Simulation summary

ZrMo₂N₃ [P6₃22, no. 182] by PET-OMat-S (machine-learned potential) → formation enthalpy -0.79 eV/atom
Os₄Hg₃Si₃ [C2/m, no. 12] by revTPSS (remark: doubtful: it includes the strain energy of another functional's geometry) → formation enthalpy 0.15 eV/atom
TaCu [Pm3̄m, no. 221], starting model isostructural with CsCl by PET-OMat-S (machine-learned potential) → energy relative to the CuPt-type phase -71.10 meV/atom
Fe4Se3F5 [Cmcm] by GGA-PBEsol (remark: not the ground state) → DOS near E_F (about ±0.4 eV) 0.801 states/eV per atom, spin polarization around the Fermi energy -55.71 %, largest on-site spin moment 3.360 μB
CsKClI [R3m], +2.25% shear strain between [1-100] and [0001] by GGA-PBE → lowest zone-centre optic mode frequency (negative when imaginary) 46.31 cm^-1, mean electronic dielectric constant ε_∞ 2.598, orientationally averaged refractive index in the long-wavelength limit 1.612
CuSn₃O₄ [P4/mmm, no. 123] by DFT-LDA → DOS near E_F (about ±0.2 eV) 0.504 states/eV per atom, largest on-site spin moment 0.001 μB
Sr2OI2 [Cmmm] by r2SCAN+D3(BJ) → calculated E_g (direct) 3.359 eV
La₂NiSiS₆ [P4/mmm, no. 123] by GGA-PBE (remark: doubtful: it includes the strain energy of another functional's geometry) → formation enthalpy -1.09 eV/atom
TaGeSi [I4mm, no. 107], -1% [110] uniaxial strain by PET-OMat-S (machine-learned potential) → energy difference ΔE with respect to the unstrained lattice 1.457 meV/atom, stress along the uniaxial loading direction (positive for tension) -3.111 GPa
RuCoSi2Sb2 [R3m], -1% biaxial strain in the (0001) plane by GGA-PBEsol → ε_zz (z normal to the (0001) plane) 1.918 %
orthorhombic MgSiN₂ by GGA-PBE → volume 11.0 Å3/atom
MgSnZn2O4 [P-42m], at 12 GPa by GGA-PBE (remark: without LO-TO splitting) → highest optical phonon frequency at Γ 532 cm^-1